Computed values

## H-terminated Si(100)-(2×1) (one H per dimer atom), band of the Si-H stretch of SiH bonded to three Si (the lower in wavenumber of 2 such; one mode per cell) at the reacting site after the step Si-H* + Hf(NEt2)4 → Si-Hf(NEt2)3* + HNEt2, 1.2 nm² surface cell
GGA-PBEsol results
remark: not checked against measurements; the product may have lower forms; rough, from few k-points
in-plane infrared intensity I_x + I_y per cell: 30 km/mol

## α-cristobalite SiO2(101) with 4.9 single silanols per nm², band of the Ru-C stretch of CH bonded to two C and Ru (mixed with the skeletal bend at C bonded to three C and Ru; skeletal bend at Ru bonded to five C and two O; one mode per cell) at the reacting site after the step O-H* + Ru(EtCp)(dmpd) → O-Ru(dmpd)* + EtCpH (dmpd = 2,4-dimethylpentadienyl), 1.6 nm² cell
GGA-PBEsol results
remark: not checked against measurements; the product may have lower forms; rough, from few k-points
in-plane infrared intensity I_x + I_y per cell: 1.3 km/mol

## InGaZnO4 (amorphous, surface OH: 6.9 nm⁻²), band of the rock of SiH2 bonded to N and O (one mode per cell) at the reacting site before the step O-SiH2(NEt2)* + H2O → O-SiH2(OH)* + HNEt2 (earlier: SiH2(NEt2)2 binds at O-H and loses NEt2 as HNEt2), 1.2 nm² surface cell
GGA-PBEsol results
remark: not checked against measurements; one small patch, and a learned potential made the glass
IR band intensity per simulation cell (electric field along the surface normal): 14 km/mol

## (10-10) surface of β-Si3N4 bearing 4.5 NH2 and 4.5 NH per square nanometer, band of the Si-N stretch of NH bonded to Hf and Si (mixed with the Si-N stretch of NH2 bonded to Si; one mode per cell) at the reacting site after the step N-H* + HfCl4 → N-HfCl3* + HCl, 1.3 nm² surface cell
GGA-PBEsol results
remark: not checked against measurements; the product may have lower forms; rough, from few k-points
in-plane infrared intensity I_x + I_y per cell: 37 km/mol